| Compound | Symmetry | System | Functional | Cell volume per atom [Å³ per atom] |
|---|---|---|---|---|
| Zr2Mo3C3Sn2 | P3m1 | - | vdW-DF-cx | 18.0 |
| ordered Sn0.5Ge0.5N | P21/c | - | SevenNet-0 (machine-learned potential) | 16.7 |
| LiPt2Sn | P63/mmc | +1.5% biaxial strain in the (0001) plane | DFT (PBE) | 18.3 |
| Pd3PtGe2Si2 | Pm | +0.5% uniaxial strain along [100] | SevenNet-0 (machine-learned potential) | 15.9 |